Calculated properties

r2SCAN+rVV10 predicts that BeHBr [Cmc2$_1$] has a mean net atomic charge of Be from Bader analysis of 1.68 e, a mean net atomic charge of H from Bader analysis of -0.86 e and a mean net atomic charge of Br from Bader analysis of -0.82 e.

r²SCAN predicts that SrPd$_2$Al$_3$ [Cmcm] has a magnitude of e²qQ/h at the Pd site of 101 MHz and a highest Pd NQR frequency of 29.5 MHz.

r²SCAN gives ErPdSn [P$\bar{6}$2m] an atomic volume of 21 A^3/atom.

r2SCAN+rVV10 gives (C$_4$H$_4$N$_2$)(C$_6$H$_2$O$_4$Cl$_2$) [P$\bar{1}$] an occupation n_2p per C atom of 2.3, a centroid of the occupied C 2p PDOS (E$_{VBM}$ = 0) of -5.71 eV, an occupation n_1s per H atom of 0.6, a centroid of the occupied H 1s PDOS (E$_{VBM}$ = 0) of -6.71 eV, an occupation n_2p per O atom of 4.6 and a centroid of the occupied O 2p PDOS (E$_{VBM}$ = 0) of -4.37 eV.

r2SCAN+rVV10 shifted to the HSE06 gap gives CaCuScTe$_3$ [P2$_1$/m] a n(0) of 3.05, an electronic contribution to the dielectric constant of 9.32, a real part of the complex refractive index at 589 nm of 3.82, a double refraction at long wavelengths of 0.194, a birefringence Δn at 589 nm of 0.856 and an E$_{onset}$ (direct absorption, α = 1/μm) of 1.44 eV.

r²SCAN gives BaV$_2$TeO$_8$ [P2$_1$/c] a VB1–VB2 splitting of 0.07 eV.

r²SCAN predicts that Ca2Pt2ZnSn3 [Cm] has a volume-normalized absorption cross section of a small nanosphere in water (400–700 nm) of 17 μm²/μm³ and a volume-normalized absorption cross section of a small nanosphere in water (700–1350 nm) of 6.6 μm²/μm³.

r²SCAN gives SrCu(SO$_4$)$_2$ [P$\bar{1}$] a bulk modulus of 61 GPa.